Calculated properties

amorphous InGaZnO4 with 6.9 OH per nm², band of the bend of OH bonded to Al (one mode per cell) at the reacting site after the step O-AlMe(OiPr)* + H2O → O-Al(OH)(OiPr)* + CH4 (earlier: AlMe2(OiPr) monomer binds at O-H and loses Me as CH4), 1.2 nm² cell
functional: PBEsol
remark: such values missed their lab check in r2SCAN+rVV10; one small patch, and a learned potential made the glass; the product may have lower forms
band position (harmonic approximation): 629 cm⁻¹

monoclinic O$_2$Zr, N$_\text{O}$, on the O site with 4 Zr neighbours at a mean 2.21 Å, net spin 1 μB at charge 0 and 0 μB at charge -1, in a metastable form at charge 0
functional: r2SCAN
remark: one charge is never the lowest (negative U); from an extrapolated curve; such barriers missed their lab check, and real ones can be far lower
activation barrier for capture of an electron at charge 0, Marcus model: 1.45 eV

3C-CSi [No. 216], (Vac$_\text{Si}$ + P$_\text{Si}$) complex, 3C polytype, charge -1, spin 1, about Cs symmetry, nucleus: Si with 4 C at 1.82 to 1.91 Å, 1.82 Å from the atom with the most spin, mean of 2 alike
functional: PBEsol on HSE06 geometries
remark: the isotropic part lacks core polarization
Fermi-contact hyperfine coupling a for silicon-29: 9.96 MHz
²⁹Si dipolar hyperfine coupling T (A∥ = a$_{iso}$ + 2T): 0.01 MHz

Al-O bond breaking by HF(aq) plus H3O⁺(aq) in Al2O3 modeled as an AlCl2(H2O)-OAl(OH)2(H2O) cluster, reactants plus 3 explicit H2O, preformed etchant complex conc. 1 M, incoming group attaches to the metal first
functional: r2SCAN-D4/SMD//B3LYP-D4
remark: this method missed its lab check; the metal has fewer neighbors than in many solids, so may react far more easily than its film; the metal may hold too few waters; ωB97M-V's barriers on metals are below measured ones; forms with a further bridge, which can be much lower, were left out
Gibbs free energy of activation ΔG‡ at 25 °C for the greatest climb from the reactants or any previously reached minimum: 42.0 kJ/mol
log10 of the per-bond transition state theory rate in s⁻¹ at 25 °C with 1 M preformed etchant complex: 5.4

one Si atom on free-standing monolayer h-BN with a 21.8° tilt grain boundary of pentagons and heptagons containing B–B bonds, the relaxed defect's two sides differ, and one is called the upper
functional: r2SCAN+rVV10
remark: r2SCAN+rVV10 missed the one such barrier measured; bonds of the sheet break open
energy of the membrane-crossing transition state relative to the separated atom and sheet: 0.70 eV
E$_{TS}$ for crossing the sheet vs an adatom on the pristine sheet: 1.45 eV

clean (110)-oriented GaSb surface, neutral In atom on Ga's site, 1.58 nm² cell
functional: r2SCAN+rVV10
QTAIM charge of the In atom in the top atomic layer: 0.47 e
Bader charge of In in the second atomic layer: 0.47 e
Bader charge of In in the third atomic layer: 0.47 e
net Bader charge of the indium atom in the fourth atomic layer: 0.49 e
Bader charge of In in the sixth atomic layer: 0.49 e

α-AlF$_3$(01-12), six-coordinated site, reaction Al* + 3 F* + 2 Zn(C2H5)2(g) → Al vacancy + AlF(C2H5)2(g) + 2 ZnF(C2H5)(g) at a top Al atom (originally bonded to 6 F), 1.92 nm² cell
functional: rev-vdW-DF2//r2SCAN+rVV10
remark: r2SCAN+rVV10 missed its lab check on which materials etch
overall ΔE per removed atom: 6.09 eV

NbSi$_2$ [No. 180], Fe$_\text{i}$ migration
functional: optB86b-vdW on r2SCAN geometries
remark: not checked against measurements
energy barrier for migration parallel to [001]: 2.27 eV
3D migration barrier: 2.46 eV
solution energy at the highest saddle point, relative to bulk Fe: 3.59 eV

InSb (F-43m) with Sn on 3.12% of the In sites (4.5×10²⁰ cm⁻³), periodic array of neutral dopants, at the undoped r2SCAN+rVV10 lattice, no spin-orbit coupling
functional: LAK on r2SCAN geometries
remark: the same calculation in HSE06 missed its lab check
calculated bandgap shift of the undoped host with the same number of added electrons and a uniform compensating background: -0.005 eV

gaseous TaBrF4
functional: ωB97X-D3(BJ)
magnitude of the dipole moment: 0.88 D

NiSi [No. 62], Ge$_\text{Si}$, MnP type structure, 96-site supercell
functional: r2SCAN
Ge Bader charge: 0.23 e
shortest Ge-Ni interatomic distance: 2.31 Å
CN(Ge): 6
V$_{rel}$: 2.8 Å3
lowest principal component of the defect's elastic dipole: 3.0 eV
middle eigenvalue of the elastic dipole P$_{ij}$: 3.0 eV

(01-12) InF$_3$ surface, reaction In* + 3 F* + Htfac(g) → In vacancy + InF2(tfac)(g) + HF(g) (tfac = trifluoroacetylacetonate) at a top In atom (originally bonded to 6 F), 1.17 nm² cell
functional: ωB97M-V//r2SCAN+rVV10
remark: r2SCAN+rVV10 missed its lab check on which materials etch
overall ΔE per removed atom: 4.00 eV

gas-phase protolysis Pt(CH3)(NH2)(cod) + NH3 → Pt(NH2)2(cod) + CH4, cod: 1,5-cyclooctadiene
functional: ωB97M-V//ωB97X-D3(BJ)
Eckart tunnelling correction κ for the highest-energy TS at 100 °C: 17
Eckart tunnelling correction κ for the highest-energy TS at 200 °C: 3.9
Eckart tunnelling correction κ for the highest-energy TS at 300 °C: 2.4
Eckart tunnelling correction κ for the highest-energy TS at 400 °C: 1.8

gaseous HfCp(NMe2)2, name: (cyclopentadienyl)bis(dimethylamido)hafnium
functional: G0W0@ωB97X-D3(BJ)//ωB97X-D3(BJ)
remark: not checked against measurements
BE of occupied level 13 (levels counted from the highest, degeneracies grouped): 15.7 eV
BE of occupied level 14 (levels counted from the highest, degeneracies grouped): 17.5 eV
BE of occupied level 15 (levels counted from the highest, degeneracies grouped): 17.9 eV
BE of occupied level 16 (levels counted from the highest, degeneracies grouped): 19.6 eV
BE of occupied level 17 (levels counted from the highest, degeneracies grouped): 22.5 eV
BE of occupied level 18 (levels counted from the highest, degeneracies grouped): 22.6 eV

GaN, (Ca$_\text{Ga}$ + B$_\text{Ga}$) complex, charge -1, Cs symmetry, local vibrational mode: the 3rd highest of 8 found about its light atoms, mostly of atoms other than the defect's B
functional: PBEsol at r2SCAN's lattice
remark: the structure may be metastable in r2SCAN
harmonic wavenumber ν̃: 789 cm⁻¹

near-interface Si dangling bond with three Si back-bonds at Si$_2$N$_2$O/Si(001), 1.0 Å into the Si from interface 2, total charge 0, reaction: Si• + H2O → Si-OH + H
functional: r2SCAN
remark: one path at one site in one model; the bonds that change differ from those named; the released atom ends up bonded, not free; only H's modes are counted; not checked against measurements
ZPE correction to E$_a$,fwd with ordinary hydrogen (protium): -0.184 eV
zero-point energy correction to the forward activation energy, with deuterium: -0.130 eV
zero-point energy correction to the reverse barrier for hydrogen: -0.105 eV
zero-point energy correction to the reverse barrier for deuterium: -0.074 eV
ΔZPE of reaction for H: -0.080 eV
ZPE(final state) − ZPE(initial state), D isotope: -0.056 eV